UAsSe in P4/nmm was studied in DFT-PBEsol, where its density of states within about 0.2 eV of the Fermi level equals 1.927 states/eV per atom, its spin polarisation near the Fermi level equals 81.72 %, its shear modulus (Hill average) equals 51.51 GPa, its Young's modulus (Hill average) equals 131.6 GPa, its elastic constant C11 equals 159.5 GPa and its elastic constant C12 equals 114.2 GPa.

Within SCAN+rVV10, tetragonal RbCuMnTe2 in I-4m2, tetragonal (under uniaxial strain of -1.2% in the [001] direction) is found to have a volume of 28 Å³ per atom.

Co5CuTi6 in Cmmm (+2% biaxial strain in the (100) plane) was studied in DFT-r2SCAN (remark: doubtful), where its energy relative to the unstrained cell equals 9.430 meV/atom and its mean in-plane stress, positive in tension equals 5.359 GPa.

Within DFT-PBEsol, rhombohedral Zr4Ir2Co in R-3m, rhombohedral (under 4 GPa pressure) is found to have a density of states within about 0.2 eV of the Fermi level of 0.742 states/eV per atom, a spin polarisation near the Fermi level of 18.99 % and a largest spin moment on one atom of 0.869 μB.

Within AM05, tetragonal NiZnC4N4 in P4_2/mcm, tetragonal (remark: doubtful) is found to have a mean electron mass of 1.87 electron masses.

cubic MgLa3Mn in Pm-3m, cubic was studied in rSCAN, where its volume equals 30 Å³ per atom.

Within DFT-r2SCAN, monoclinic La2ScGaO6 in C2/m, monoclinic is found to have a volume of 13 Å³ per atom.

CaPb4Te2Se3 in Cm was studied in WC (remark: doubtful: it includes the strain energy of another functional's geometry), where its energy of formation equals -0.8 eV per atom.

tetragonal CaPbSeS in P4mm, tetragonal was studied in SevenNet-0 (machine-learned potential), where its volume equals 27 Å³ per atom.

trigonal LaScAl2O6 in P-3m1, trigonal (uniaxial strain ∥ [11-20]: +1.5%, transverse dimensions constant) was studied in optB88-vdW, where its energy relative to the unstrained cell equals 1.790 meV/atom and its uniaxial stress, positive in tension equals 3.078 GPa.

chalcopyrite ZnSnP2 (biaxially strained by +2% in the (110) plane) was studied in DFT-PBEsol, where its calculated band gap equals 0.5 eV. Experimentally, unstrained ZnSnP2 (I-42d) has a band gap of 1.66 eV.

Within DFT-PBEsol, monoclinic SrCaIrGaO6 in Cm, monoclinic (under uniaxial strain of +2% in the [001] direction) is found to have a volume of 12 Å³ per atom.